DFT results

Ta6Cu3Pd (space group Amm2) was studied in EAM (force field), where its Voigt–Reuss–Hill shear modulus equals 43.90 GPa, its Hill-averaged Young's modulus equals 118.9 GPa, its ω_max(Γ) of the simulation cell equals 196.2 1/cm, its mixing energy relative to Ta₃Pd₂ and Ta₃Cu₂ in the I4/mmm structure equals 1.039 meV atom⁻¹, its polycrystalline Poisson's ratio ν (Hill average) equals 0.354 and its speed of sound (longitudinal, polycrystalline) equals 3.712 km/s.